Calculated properties

We ran r2SCAN+D3(BJ) on Nb3SeTe8 (C2/m, No. 12) and found that its lattice constant a is 12.98 Å, its lattice constant b is 7.853 Å, its lattice constant c is 6.542 Å, its density is 6.868 g/cm³, its mean distance to the nearest neighbour is 2.766 Å and its β of the conventional cell is 91.44 °.
When RhNaS2 (P-3m1, No. 164) (uniaxially strained by -1% along [11-20]) is calculated with r²SCAN, the lattice constant a is 3.599 Å, the lattice constant c is 6.354 Å, the density is 4.456 g/cm³, the mean distance to the nearest neighbour is 2.511 Å, the shortest distance from S to its first shell of neighbours is 2.395 Å and the longest distance from S to its first shell of neighbours is 2.402 Å.
We ran LDA on Ge2TeSe4S2 (C2, No. 5) and found that its density of states within about 0.2 eV of the Fermi level is 0.130 states/eV per atom.
When Zn7CaO8 (P3m1, No. 156) (+2.25% (10-10) biaxial strain, out-of-plane dimension fixed) is calculated with HSE06, the computed band gap is 2.7 eV.
We ran LDA on PtMo (Pmma, No. 51) (under biaxial strain of -2.4% in the (010) plane) (remark: without LO-TO splitting) and found that its highest zone-center phonon is 255 cm⁻¹.
When Pt5In (P-62m) (+0.8% biaxial strain in the (0001) plane) is calculated with r2SCAN+SOC, the density of states within about 0.2 eV of the Fermi level is 0.902 states/eV per atom, the energy relative to the unstrained cell is 1.690 meV/atom and the mean in-plane stress, positive in tension is 2.096 GPa.
When Al2B6N5P3 (P3m1) (-1.5% biaxial strain in the (0001) plane) is calculated with PBE0, the computed smallest direct gap is 2.595 eV.
When ZrY3N4 (Cmmm, No. 65) is calculated with PBEsol, the phonon-limited resistivity at 300 K is 15 μΩ cm.
We ran BEEF-vdW on Te2Se (P63mc, No. 186) (remark: without LO-TO splitting) and found that its highest zone-center phonon is 189 cm⁻¹.
We ran r2SCAN+D3(BJ) on GeSe2 (R-3m) (remark: doubtful: it relaxed to a cell whose proportions differ from the given one's by over 8%; without LO-TO splitting) and found that its highest zone-center phonon is 293 cm⁻¹.
We ran LDA on Ga6As5Sb (P-4m2, No. 115) (in the unit cell of Al6As5Sb) and found that its computed band gap is 0.2 eV.
When Y2Pt2Zn (Immm) is calculated with PBEsol, the bulk modulus is 122 GPa.
When Fe3YLa2Si6 (C2/m, No. 12) is calculated with LDA, the density of states within about 0.4 eV of the Fermi level is 0.752 states/eV per atom.
When LuYH4S4Cl2 (Pm, No. 6) is calculated with PBEsol, the volume is 18 Å³ per atom.
We ran r2SCAN+D3(BJ)+SOC on NbTaGe (Fmmm, No. 69) (uniaxially strained by +2% along [001]) and found that its volume is 17 Å³ per atom.
When ordered Hf1.5Ti0.5Ge (Fmm2, No. 42) is calculated with PBEsol, the lowest optical phonon at the zone centre (negative if imaginary) is 95.20 cm⁻¹.